Calculated properties

Q: What does LDA (VWN) give for La2FePdGe4 (#38) (no spin)?
A: The average DOS within approximately ±0.4 eV of the Fermi level is 0.790 states/eV per atom.

Q: What does GAM give for Ni9AlSn2 (I4/mmm) (I4/mmm order with 56% unlike pairs)?
A: The average DOS within approximately ±0.4 eV of the Fermi level is 1.015 states/eV per atom, the spin polarization P close to the Fermi level is -16.14 % and the largest local magnetic moment (spin contribution) is 0.132 μ_B.

Q: What does DFT (PBEsol) give for V3Si (#82) (on the lattice of Nb3Si)?
A: The average DOS within approximately ±0.4 eV of the Fermi level is 1.235 states/eV per atom.

Q: What does DFT-LDA give for Ca3V2O7 (#139)?
A: The average DOS within approximately ±0.4 eV of the Fermi level is 0.291 states/eV per atom.

Q: What does DFT (PBEsol) give for SnTe2 (#205) (-3% biaxial strain in the (111) plane) (remark: doubtful)?
A: The average DOS within approximately ±0.4 eV of the Fermi level is 0.508 states/eV per atom.

Q: What does DFT-LDA give for HfSi5C3Ge3 (P3m1) (remark: doubtful)?
A: The average DOS within approximately ±0.4 eV of the Fermi level is 0.308 states/eV per atom.

Task: estimate the DFT-LDA result for ordered Zr0.75Ti0.25CoGe (#6) (+2.4% uniaxial strain along [100]).
Answer: average DOS within approximately ±0.4 eV of the Fermi level 0.735 states/eV per atom

Task: estimate the DFT (PBEsol) result for FeGaIn (Pmmm) (spins alternating (100) planes).
Answer: average DOS within approximately ±0.4 eV of the Fermi level 0.794 states/eV per atom, largest local magnetic moment (spin contribution) 0.000 μ_B and energy difference E − E(FM start) -0.03 meV per Fe atom

Task: estimate the rMGGAC result for ordered ZrS1.25Se0.5Te0.25 (#156) (at 2 GPa) (remark: doubtful: the average over energy may be far from the value at the Fermi level itself, and can even change the other way).
Answer: average DOS within approximately ±0.4 eV of the Fermi level 0.348 states/eV per atom

Q: What does HISS give for Co3Zn2B2 (#65) (spins alternating (100) planes) (remark: doubtful: the cell isn't fully relaxed)?
A: The average DOS within approximately ±0.4 eV of the Fermi level is 0.186 states/eV per atom, the largest local magnetic moment (spin contribution) is 1.813 μ_B and the ΔE vs. the FM-initialized calculation is 37.46 meV per Co atom.

Q: What does WC give for NiSb4Te7 (#164) (remark: doubtful: the average over energy may be far from the value at the Fermi level itself, and can even change the other way)?
A: The average DOS within approximately ±0.4 eV of the Fermi level is 0.463 states/eV per atom.

Q: What does DFT (PBEsol) give for ScPd4ZnGa2 (#71)?
A: The average DOS within approximately ±0.4 eV of the Fermi level is 0.379 states/eV per atom and the configurational energy relative to the ordered P4/mmm structure containing 100% unlike pairs is 15.18 meV per atom.

Q: What does r2SCAN meta-GGA give for ordered Hf0.5Ti0.5Ag5 (#139) (+1% uniaxial strain along [001])?
A: The average DOS within approximately ±0.4 eV of the Fermi level is 0.551 states/eV per atom, the E_strain is 0.358 meV per atom and the axial stress under uniaxial loading (tensile positive) is 0.524 GPa.

Q: What does HISS give for Mo5Ge3 (#140) (+1.5% uniaxial strain along [001], other dimensions held)?
A: The average DOS within approximately ±0.4 eV of the Fermi level is 0.488 states/eV per atom.

Task: estimate the r2SCAN+rVV10 result for Mo6Al7 (#166).
Answer: average DOS within approximately ±0.4 eV of the Fermi level 0.530 states/eV per atom

Q: What does r2SCAN+rVV10+SOC give for TaHf7N4 (#156) (-0.8% biaxial strain in the (0001) plane)?
A: The average DOS within approximately ±0.4 eV of the Fermi level is 0.523 states/eV per atom.

Task: estimate the HSE06 hybrid DFT result for Y2Co3RhB4C2 (#21) (remark: doubtful: the average over energy may be far from the value at the Fermi level itself, and can even change the other way).
Answer: average DOS within approximately ±0.4 eV of the Fermi level 0.302 states/eV per atom

Q: What does r2SCAN meta-GGA give for TiV15 (#221)?
A: The average DOS within approximately ±0.4 eV of the Fermi level is 1.621 states/eV per atom.

Q: What does MS1 give for UIrPb2 (#71)?
A: The average DOS within approximately ±0.4 eV of the Fermi level is 0.995 states/eV per atom, the spin polarization P close to the Fermi level is 30.00 % and the largest local magnetic moment (spin contribution) is 2.815 μ_B.

Task: estimate the rev-vdW-DF2 result for W5MoN6 (#156).
Answer: average DOS within approximately ±0.4 eV of the Fermi level 0.671 states/eV per atom

Task: estimate the DFT (PBEsol) result for MnFe8Pt3Pd4 (P4mm).
Answer: average DOS within approximately ±0.4 eV of the Fermi level 0.827 states/eV per atom, spin polarization P close to the Fermi level -28.38 %, modulus of rigidity (Hill average) 96.98 GPa, Young's modulus (Voigt–Reuss–Hill average) 250.9 GPa, elastic tensor component C11 394.2 GPa and elastic tensor component C12 72.15 GPa

Q: What does DFT (PBEsol) give for Ni10HgAu (#12) (+2.25% shear strain between [010] and [100])?
A: The average DOS within approximately ±0.4 eV of the Fermi level is 1.503 states/eV per atom, the spin polarization P close to the Fermi level is -56.07 %, the largest local magnetic moment (spin contribution) is 0.569 μ_B, the E_strain is 1.923 meV per atom and the shearing stress is 2.423 GPa.

Task: estimate the DFT (PBEsol) result for HfTa2Mn3 (I4/mmm) (I4/mmm order with 56% unlike pairs).
Answer: average DOS within approximately ±0.4 eV of the Fermi level 0.678 states/eV per atom, spin polarization P close to the Fermi level -9.81 %, largest local magnetic moment (spin contribution) 0.169 μ_B and total-energy difference E − E(ordered P4/mmm) 7.484 meV per atom

Q: What does DFT (PBEsol) give for In2Au4BiSb (#38) (-1.6% uniaxial strain along [010])?
A: The average DOS within approximately ±0.4 eV of the Fermi level is 0.371 states/eV per atom and the axial stress under uniaxial loading (tensile positive) is -0.564 GPa.